Calculated properties

At the rev-vdW-DF2 level, MgZn3Si4N8 (R-3m) (remark: doubtful: it includes the strain energy of another functional's geometry) shows an enthalpy of mixing ΔH_mix from the R-3m end members ZnSiN2 and MgSiN2 of -4.640 meV atom⁻¹.